Compound & Symmetry & System & Functional & E(ε) − E(0) [meV/atom] & Uniaxial stress σ (positive in tension) [GPa] \\
\hline
monoclinic Na$_2$CoAlO$_4$ & C2/m & ε_[001] = -0.8%, uniaxial & PET-MAD-S 1.6 (machine-learned potential) & 0.534 & -2.334 \\